With r2SCAN meta-GGA, we obtain for interstitial O in amorphous In-Ga oxide (In:Ga = 1:5) (mean over sites) (remark: a learned potential made the glass; not checked against measurements, and a related check on crystals missed) a (0/-2) thermodynamic transition level above the valence band edge of 0.82 eV. With RPBE//r2SCAN+rVV10, we obtain for RuAl(110) slab, initially bare, with F surface coverage of 23.9 atoms per square nanometre (1.00 nm² slab cell) (remark: a rebuilt layer, which a real surface needn't reach; r2SCAN+rVV10 missed its lab check on level shifts; r2SCAN+rVV10's magnetism here may be an artefact) a WF of 6.14 eV and a ΔΦ relative to the unmodified surface of 1.56 eV. Calculations on gaseous SiF2(NMe2) (name: (dimethylamido)difluorosilicon) with ωB97M-V//ωB97X-D3(BJ) yield an RMS radius of the orbital vacated by vertical ionization of 1.8 Å. With HISS, we obtain for an O vacancy near the monoclinic-ZrO₂(001)/amorphous-SiO₂ interface (1.5 Å into the monoclinic ZrO2 from interface 1, at a site bonded to 3 Zr, Fermi level at the VBM of monoclinic ZrO2, against O2 molecules) (remark: one site in one model; includes a wider rearrangement of the stack; not checked against measurements) a ΔHf (q = +2) of -1.77 eV. With r2SCAN meta-GGA, we obtain for Auᵢ in quartz (SiO₂) (P3₂21) (net spin moment: 1 μB for charge 0, 0 μB for charge -1, metastable defect configuration for charge 0) (remark: one charge is never the lowest (negative U); such values missed their lab check) a PL FWHM (0 K, electron capture, initial charge 0) of 0.57 eV and an emission bandwidth at 0 K for hole capture by a center of charge -1 of 0.53 eV. With r2SCAN meta-GGA, we obtain for an O atom (of a hydroxyl; neighbours Zn at 1.99 Å (which has 4 O), In at 2.12 Å (4 O), In at 2.54 Å (5 O); H at 0.968 Å; 0.97 Å from the defect) at an O vacancy holding two H (charge +2; as one H on metal and a hydroxyl; the missing O was bonded to 1 In and 3 Zn; nearest metals Zn at 1.9 Å, In at 1.9 Å, Zn at 2.0 Å, Zn at 3.1 Å and Zn at 3.2 Å) in low-density amorphous InGaZnO₄ (4.75 g/cm³) (remark: such values missed their lab check; a learned potential made the glass) a NQCC C_Q for ¹⁷O of -6.48 MHz and an electric-field-gradient (EFG) asymmetry η of 0.62. With RPBE ΔSCF on r2SCAN+rVV10 geometries, we obtain for a Cl atom (bonded to 3 W of the surface) of the adsorbed product of the step MoO2Cl2 → MoO2Cl* + Cl* on bare W(110) slab (coverage = 0.88/nm2) (remark: not checked against measurements; the product may have lower forms) a Cl 2p3/2 CLS vs. Mo-bonded Cl in gas-phase MoO₂Cl₂ (WF of the adsorbate-free surface added) of -2.16 eV. With RPBE-D3//r2SCAN+rVV10, we obtain for TaCl5 adsorbed on 4H-SiC(0001), with one OH on each top Si atom (coverage 1.02 per nm², intact) (remark: not checked against measurements; an idealized termination) an E_slab+ads − E_slab − E_ads,free of -0.43 eV. With r2SCAN meta-GGA, we obtain for an In atom (bonded to 6 O; 3.53 Å from the defect) at an O vacancy holding one H (charge -1; as H on metal; the missing O was bonded to 3 In and 1 Ga; nearest metals In at 2.0 Å, Ga at 2.1 Å, In at 2.5 Å, In at 3.3 Å and In at 3.6 Å) in amorphous In-Ga oxide (In:Ga = 3:1) (remark: such values missed their lab check, which had only other elements; a learned potential made the glass; it may ionize in a larger cell; metals trap two of the electrons, and in HSE06 such forms are almost never as stable as charge +1; includes a lasting rearrangement of the glass) a nuclear quadrupole interaction constant C_Q(¹¹⁵In) of 142 MHz and an electric-field-gradient (EFG) asymmetry η of 0.06. With PBEsol on r2SCAN geometries, we obtain for 1/2[11̄0](111) slip in AlN (aluminum nitride) (F4̄3m) (glide-set slip) (remark: not checked against measurements) an unstable stacking energy, atoms relaxed laterally as well as along the fault normal of 2172 mJ/m². Calculations on the gas-phase dissociative electron attachment e⁻ + InMe2(OAc) → InMe(OAc)⁻ + CH3 with PBE0-D3(BJ)//ωB97X-D3(BJ) (remark: not checked against measurements) yield a thermodynamic threshold (T = 0 K) of 0.97 eV. Calculations on an ordered monolayer of the alkene C8H8 (Si-H* + R-CH=CH2 → Si-CH2CH2R*, R = phenyl) on Si(111) with every atop Si site capped by one H atom (areal density 3.13 nm⁻², 2-molecule supercell) with optB88-vdW on rev-vdW-DF2 geometries (remark: not checked against measurements) yield an energy change per molecule on reaction of the gas with the uncoated surface (negative if energy is released) of -1.67 eV. Calculations on spinel Rh₂CuS₄ (Fd3̄m) (r²SCAN geometry) with HSE06 hybrid DFT yield a mean Fermi velocity vF of 2.19 ×10⁵ m/s. With TASK, we obtain for interstitial-type H defect near the boundary of non-crystalline HfO₂ on non-crystalline Al₂O₃ (z = 2.3 Å into a-HfO₂ (z = 0 at interface 2), nearest bonded atoms 1 O at q = +1 and 2 Hf at q = -1) (remark: one site in one model; the H stays a proton, with its electrons on the stack's own atoms; its depth differs with its charge; the same calculation in HSE06 missed its lab check) an effective Hubbard correlation energy U of the defect at charge 0 of -2.79 eV. Calculations on an O atom (bonded to 1 In and 2 Ga; 3.36 Å from the defect) at interstitial H (charge +1; as a hydroxyl; nearest metals Ga at 2.5 Å, Ga at 2.6 Å, In at 2.7 Å, Ga at 2.7 Å and In at 2.9 Å) in indium gallium oxide (amorphous, 1 In per 2 Ga) with r2SCAN meta-GGA (remark: not checked against measurements; a learned potential made the glass; includes a lasting rearrangement of the glass; without the cell's charged background, about 0.2 eV higher per unit of positive charge; with the core hole its sign may differ) yield an O 1s BE shift (initial state only) vs. mean O BE of the defect-free film of 0.51 eV and an O 1s binding energy shift in the initial-state approximation, relative to the same atom without the defect of 0.04 eV. Calculations on Pt(MeCp)Me3 adsorbed on β-Si3N4(0001) with 6.0 OH and 6.0 NH per nm² (coverage 0.67 per nm², intact) with r2SCAN+rVV10 (remark: the surface is metastable, as it has a lower form) yield a min. nonbonded d(Pt···H), Pt in adsorbate, H in surface of 2.48 Å and a maximum adsorption-induced Pt–C bond length change of -0.020 Å.